| compound | space group | functional | remark | energy of mixing from In3GaSe2S2 and Al3GaSe2S2 in the Cm structure [meV/atom] |
|---|---|---|---|---|
| AlIn2GaSe2S2 | Cm | HSE06+D3 | doubtful: it relaxed to a cell whose proportions differ from the given one's by over 8% | -6.840 |